Within r²SCAN+rVV10, tetragonal Ge2Sn3ZnO6 in P4mm is found to have a hole conductivity effective mass (directional harmonic mean) of 1.263 mₑ.
Within rVV10, triclinic C3H6N8O6 in P-1 (P = 1 GPa) (remark: doubtful: two programs disagree under rVV10) is found to have a hole conductivity effective mass (directional harmonic mean) of 4.834 mₑ.
rhombohedral MgSnC2N4 in R-3m was studied in mBEEF, where its hole conductivity effective mass (directional harmonic mean) equals 3.558 mₑ.
trigonal W4S2Se5Te in P3m1 was studied in GFN1-xTB (tight binding) (remark: doubtful), where its hole conductivity effective mass (directional harmonic mean) equals 0.780 mₑ.
Within rVV10, monoclinic C6H4N2O in P21/c (P = 2 GPa) (remark: doubtful) is found to have a hole conductivity effective mass (directional harmonic mean) of 3.985 mₑ.
Within DFT-PBEsol, orthorhombic Ba3SSe2 in Immm is found to have a hole conductivity effective mass (directional harmonic mean) of 0.485 mₑ.
C5H5ClISb in P21/m was studied in r²SCAN+D3(BJ)-ATM, where its hole conductivity effective mass (directional harmonic mean) equals 1.001 mₑ.
InAl4As4Sb in I-4m2 (+1.6% biaxial strain in the (001) plane) was studied in DFT-r2SCAN, where its hole conductivity effective mass (directional harmonic mean) equals 0.220 mₑ, its E_strained − E_unstrained equals 4.000 meV/atom and its mean in-plane stress σ_∥ (positive = tensile) equals 1.574 GPa.
Ge4Sb2S7 in R-3m was studied in r²SCAN+rVV10 (remark: doubtful), where its hole conductivity effective mass (directional harmonic mean) equals 0.227 mₑ.
Within WC, orthorhombic MgBe3S3Se in Pmm2 is found to have a hole conductivity effective mass (directional harmonic mean) of 0.565 mₑ.
triclinic Cd2As2O7 (cadmium pyroarsenate) in P-1 was studied in r²SCAN-L, where its hole conductivity effective mass (directional harmonic mean) equals 2.095 mₑ and its median ħω of optical transitions equals 8.684 eV.
monoclinic C7H6N2 in P21 (P = 1 GPa) was studied in DFT-r2SCAN (remark: doubtful), where its hole conductivity effective mass (directional harmonic mean) equals 5.324 mₑ.
tetragonal CaTiO3 in I4/mcm (+1.6% uniaxial strain along [100]) was studied in DFT (LDA), where its hole conductivity effective mass (directional harmonic mean) equals 1.849 mₑ.
orthorhombic MgCd2ZnTe4 in Pmm2 was studied in vdW-DF3-opt2, where its hole conductivity effective mass (directional harmonic mean) equals 0.210 mₑ.
monoclinic C4Te6 in P21/c was studied in r²SCAN+D3(BJ), where its hole conductivity effective mass (directional harmonic mean) equals 0.692 mₑ.
Within optB88-vdW, rhombohedral BaSrPCl in R3m (remark: doubtful) is found to have a hole conductivity effective mass (directional harmonic mean) of 0.857 mₑ.
RbYbSe2 in P63/mmc was studied in mTASK (remark: 4f levels left out), where its hole conductivity effective mass (directional harmonic mean) equals 0.620 mₑ.
tetragonal LiAgAl2Se4 in I-42m was studied in DFT-r2SCAN (remark: doubtful), where its hole conductivity effective mass (directional harmonic mean) equals 1.060 mₑ.
Within rSCAN, monoclinic Mg4HgPbSe4Te2 in Cm ((010) biaxial strain, ε = +1.5%) is found to have a hole conductivity effective mass (directional harmonic mean) of 0.873 mₑ.
Within DFT-HSE06, monoclinic Sr2HfPtO6 in C2/m (remark: doubtful) is found to have a hole conductivity effective mass (directional harmonic mean) of 2.415 mₑ.
tetragonal Cs2K3AuO2Te in P-4m2 (keeping the K3Rb2AuO2Te lattice) was studied in HISS (remark: doubtful), where its hole conductivity effective mass (directional harmonic mean) equals 1.546 mₑ.
tetragonal WOBr4 (tungsten oxytetrabromide) in I4 ((001) biaxial strain, ε = -0.75%) was studied in GLLB-SC, where its hole conductivity effective mass (directional harmonic mean) equals 0.822 mₑ.
monoclinic Al8C2S7O in Cm ((010) biaxial strain, ε = +1.5%) was studied in DFT-r2SCAN (remark: doubtful), where its hole conductivity effective mass (directional harmonic mean) equals 1.109 mₑ.
Within r²SCAN+D4, triclinic C16H4Br4N4 in P-1 ((100) biaxial strain, ε = +3.6%) (remark: doubtful) is found to have a hole conductivity effective mass (directional harmonic mean) of 2.071 mₑ.
trigonal InGaP2 in P3m1 ((0001) biaxial strain, ε = +1.5%) was studied in DFT-r2SCAN, where its hole conductivity effective mass (directional harmonic mean) equals 0.224 mₑ, its E_strained − E_unstrained equals 5.073 meV/atom and its mean in-plane stress σ_∥ (positive = tensile) equals 2.370 GPa.
tetragonal Cd4SnSe5 in I-4 was studied in DFT-PBEsol (remark: doubtful), where its hole conductivity effective mass (directional harmonic mean) equals 4.708 mₑ.
Within DFT-HSE06, trigonal CsYCdCl6 in P312 (keeping the CsScCdCl6 lattice) (remark: doubtful) is found to have a hole conductivity effective mass (directional harmonic mean) of 4.611 mₑ.
tetragonal BaCu2O2 in I41/amd (keeping the SrCu2O2 lattice) was studied in DFT-PBEsol, where its hole conductivity effective mass (directional harmonic mean) equals 0.626 mₑ.
beta-aluminum titanate in Cmcm ((001) biaxial strain, ε = +2.4%) was studied in TASK, where its hole conductivity effective mass (directional harmonic mean) equals 1.022 mₑ.
Within GFN1-xTB (tight binding), tetragonal Ag4Cl2IBr in I-4 is found to have a hole conductivity effective mass (directional harmonic mean) of 1.261 mₑ.
Within DFT-r2SCAN, monoclinic CsInSe2 in C2/c is found to have a hole conductivity effective mass (directional harmonic mean) of 1.333 mₑ, a shear modulus (VRH average) of 5.45 GPa, a Hill-averaged Young's modulus of 14.19 GPa, a Poisson's ratio (Hill) of 0.302 and a polycrystalline longitudinal sound velocity of 2.096 km/s.
Within DFT-PBEsol, orthorhombic MgZn5S6 in C222 (uniaxial strain ε = -3% along [001]) is found to have a hole conductivity effective mass (directional harmonic mean) of 0.421 mₑ, a median ħω of optical transitions of 6.212 eV, an E_strained − E_unstrained of 2.767 meV/atom and a uniaxial stress σ (positive in tension) of -1.409 GPa.